{"formula": "orthorhombic BaRu₂Sc₂SnY₂", "sg": "Cmcm", "xc": "r2SCAN+rVV10", "magnetic moment [μB/atom]": 0.00}
{"formula": "RbZr6O12", "sg": "R-3", "xc": "PBEsol", "magnetic moment [μB/atom]": 0.00}
{"formula": "tetragonal Al₃Co₂GaRu₂", "sg": "P4/nmm", "xc": "r2SCAN", "magnetic moment [μB/atom]": 0.00}
{"formula": "monoclinic Bi₂GeO₈Te", "sg": "C2", "xc": "r2SCAN", "magnetic moment [μB/atom]": 0.00}
{"formula": "hexagonal Au₃Cs₂O₈Si₄", "sg": "P6/mmm", "xc": "r2SCAN", "magnetic moment [μB/atom]": 0.00}
{"formula": "orthorhombic BeHfTe₃", "sg": "Cmc2₁", "xc": "HSE06+D3", "magnetic moment [μB/atom]": 0.00}
{"formula": "monoclinic C₂F₅LaN₄Sr₃", "sg": "Cm", "xc": "HSE06", "magnetic moment [μB/atom]": 0.00}
{"formula": "hexagonal diamond silicon", "xc": "r2SCAN", "magnetic moment [μB/atom]": 0.00}
{"formula": "orthorhombic IrMg₅Pt₅Zn", "sg": "Imm2", "xc": "r2SCAN", "magnetic moment [μB/atom]": 0.00}
{"formula": "orthorhombic B₂C₂Mg", "sg": "Pmc2₁", "xc": "r2SCAN", "magnetic moment [μB/atom]": 0.00}
{"formula": "monoclinic CsLa₁₈O₂₇", "sg": "C2/m", "xc": "r2SCAN", "magnetic moment [μB/atom]": 0.00}
{"formula": "Ta3SnB", "sg": "Cmcm", "xc": "r2SCAN", "magnetic moment [μB/atom]": 0.00}